First-principles data

With r2SCAN+rVV10, we obtain for the reaction O-H* + Si2Cl6 → O-Si(SiCl3)Cl2* + HCl (first ligand exchange; SiCl3 = trichlorosilyl) on dried amorphous SiO2, with strained, exposed Si and 1.4 free OH per nm² (1.45 nm² cell) (remark: one patch of a glass that a learned potential made) a zero-point vibrational energy (ZPVE) correction to the transition state energy with respect to the isolated reactants of -0.01 eV and a zero-point energy correction to the reaction energy (separated reactants to separated products) of -0.09 eV. Calculations on the reaction Mg-O + HF → Mg-F + H-O of one molecule with one Mg-O bond in MgAl2O4 with an amorphous structure (at one 1.96 Å bond picked for a low transition state, with the attacked Mg bonded to 5 O, and the leaving O to 2 Al and 1 Mg at angles of 109° and 133° to the bond) with r2SCAN+rVV10 (remark: a learned potential made the glass; other bonds change too; rough, as the saddle's unstable mode wasn't resolved; the attacked bond doesn't fully break) yield a zero-point energy correction to the transition-state energy relative to the free gas and the empty glass of 0.00 eV. Calculations on the etch step (*Si)2SiCl2 + Cl(g) → (*Si)SiCl3 + *Si• (Cl• breaking the Si-Si back bond; once the site has reacted with 1 Cl2) on mono-Cl-terminated Si(111), one Cl per top-layer Si (1.15 nm² cell) with r2SCAN+rVV10 (remark: an adsorbed atom starts beneath the surface; includes the strain of a crowded layer; without the halogen atom's spin-orbit coupling) yield a ΔZPE‡ (separated reactants → TS) of -0.01 eV.